Simulation summary

Q: What does MACE-MPA-0 (machine-learned potential) give for Y3RuAl3Sn2 [P-62m, no. 189] (remark: without LO-TO splitting)?
A: The ω_max(Γ) is 313 cm^-1.

Q: What does HSE06 give for WRu3 [I4/mmm, no. 139]?
A: The volume per atom is 13.9 Å3/atom.

Task: estimate the HSE06 result for MgSeO4 [I-4, no. 82] (+1.5% biaxial strain in the (001) plane, other dimensions held).
Answer: calculated band gap E_g 6.25 eV

Task: estimate the BLYP result for KNaS2O5 [P2_1/m, no. 11] (remark: doubtful: it includes the strain energy of another functional's geometry).
Answer: mixing energy relative to K2S2O5 and Na2S2O5 in the P21/m structure 7.097 meV atom⁻¹

Task: estimate the GGA-PBEsol result for Zn3Sc2O6 [R3m, no. 160].
Answer: m_e* 0.32 m_0

When In2S3 (β, tetragonal, spinel type, I41/amd) is measured, the smallest direct gap is 2.03 eV.
Task: estimate the LDA result for In2S3 [C2/m, no. 12].
Answer: calculated minimum vertical band gap 0.853 eV

Task: estimate the HSE06 result for SrPt2Hg3 [P6/mmm, no. 191].
Answer: volume per atom 22.7 Å3/atom

Q: What does r²SCAN give for MoFe3Si2 [P4/mmm, no. 123] (+1.6% uniaxial strain along [001], other dimensions held)?
A: The ⟨d_NN⟩ is 2.394 Å, the min. Mo–1NN distance is 2.639 Å and the maximum distance from Mo to its first-shell neighbors is 2.715 Å.

Task: estimate the GGA-PBEsol result for Cu2NiPt [P4/mmm, no. 123] (remark: doubtful: the average over energy may be far from the value at the Fermi level itself, and can even change the other way).
Answer: density of electronic states g(E) within roughly 0.2 eV on either side of the Fermi level 1.249 states/eV per atom

Task: estimate the r²SCAN result for HfSe2 [Pnma, no. 62] (remark: without LO-TO splitting).
Answer: ω_max(Γ) 220 cm^-1

Task: estimate the optB88-vdW result for MnPtO4 [P-1, no. 2] (remark: doubtful: it includes the strain energy of another functional's geometry).
Answer: E_form -1.23 eV atom⁻¹

Task: estimate the GGA-PBEsol result for Sr2Ag [I4/mcm, no. 140].
Answer: E_form -0.17 eV atom⁻¹

Task: estimate the r²SCAN result for Sr4CaTe5 [I4/mmm, no. 139].
Answer: calculated minimum vertical band gap 2.176 eV

Task: estimate the rev-vdW-DF2 result for Ti4ZrN4 [I4/m, no. 87] (-4.5% biaxial strain in the (001) plane) (remark: doubtful: the average over energy may be far from the value at the Fermi level itself, and can even change the other way).
Answer: density of electronic states g(E) within roughly 0.2 eV on either side of the Fermi level 0.443 states/eV per atom

Q: What does SCAN give for TiIrAgAl6 [P4mm, no. 99]?
A: The density of electronic states g(E) within roughly 0.2 eV on either side of the Fermi level is 0.376 states/eV per atom.

Task: estimate the r²SCAN result for Fe6AlGaSi4 [I4/mmm, no. 139] (+1.5% uniaxial strain along [001]).
Answer: strain averaged over the two transverse directions -0.377 %

Task: estimate the HSE06 result for Ba2Bi [I4/mmm, no. 139].
Answer: volume per atom 45.5 Å3/atom

Task: estimate the MS-B86bl result for cubic ReO3 (+1.5% uniaxial strain along [111], other dimensions held).
Answer: density of electronic states g(E) within roughly 0.2 eV on either side of the Fermi level 0.229 states/eV per atom, ⟨v_F⟩ 8.471 10⁵ m/s, strain-induced change in total energy 2.915 meV atom⁻¹ and uniaxial tensile stress (negative in compression) 5.087 GPa

Task: estimate the LDA result for InAuO2 [P6_3/mmc, no. 194].
Answer: density of electronic states g(E) within roughly 0.2 eV on either side of the Fermi level 0.134 states/eV per atom

Task: estimate the DD-RSH-CAM result for RhAlBr6 [C2, no. 5] (on the lattice of RhAlCl6).
Answer: calculated band gap E_g 3.59 eV

Task: estimate the r²SCAN result for Zr2Nb2SnGe [Cmcm].
Answer: volume per atom 20.0 Å3/atom

Task: estimate the optPBE-vdW result for Ir10CoNi [I4/mmm, no. 139].
Answer: net magnetic moment μ 0.16 μB/atom

Task: estimate the r2SCAN0 result for CaTi2O5 [C2].
Answer: calculated minimum vertical band gap 5.490 eV

Q: What does GGA-PBEsol give for TaV4W [F-43m, no. 216]?
A: The volume per atom is 14.2 Å3/atom.